Simulation summary

Within HSE12s, triclinic tungsten sulfide tetrabromide (WSBr4) (P-1, #2) is found to have a strong optical absorption onset E_onset at 10 μm⁻¹ of 2.324 eV, a spectral reflectance at 589 nm of 25.62 %, a refractive index at a wavelength of 589 nm of 3.049, an extinction coefficient κ (λ = 589 nm) of 0.037, a refractive index at a wavelength of 193 nm of 1.790 and an extinction coefficient κ (λ = 193 nm) of 0.803.

tetragonal Ta4Pd (I4/m, #87) was studied in DFT-PBEsol, where its mean atomic volume equals 17 Å³ per atom.

NbMo2Se2Te4 (P3m1) was studied in DFT-PBEsol, where its density of states N(E) averaged over approximately E_F ± 0.2 eV equals 0.480 states/eV per atom.

Within SevenNet-l3i5 (machine-learned potential), MgHg2S3 (Cm) (Cm order) is found to have a mean atomic volume of 26 Å³ per atom.

Within HSE12, monoclinic ordered Al0.75Ga0.25O (C2, #5) (-1% biaxial strain in the (001) plane) is found to have a calculated direct band gap of 3.906 eV and a median optical transition energy of 8.862 eV.

Within DFT-HSE06, hexagonal Ba5Mg6 (P-6m2, #187) is found to have a density of states N(E) averaged over approximately E_F ± 0.4 eV of 0.891 states/eV per atom, a G_VRH of 8.46 GPa, an isotropic Young's modulus in the Voigt–Reuss–Hill (VRH) scheme of 21.67 GPa, a second-order elastic constant C11 of 29.13 GPa, a second-order elastic constant C12 of 10.00 GPa and a second-order elastic constant C13 of 8.70 GPa.

NiAgSn2 (P21/m) (-4.5% uniaxial strain along [010]) was studied in HSE12, where its calculated energy band gap equals 0.0 eV.

Within DFT-HSE06, monoclinic Au2InPd7Sn2 (Cm, #8) (at 20 GPa) is found to have a density of states N(E) averaged over approximately E_F ± 0.4 eV of 0.275 states/eV per atom.